First-principles data

r²SCAN predicts that Rb<sub>2</sub>AuI in R-3m, No. 166 has a calculated smallest direct gap of 3.363 eV.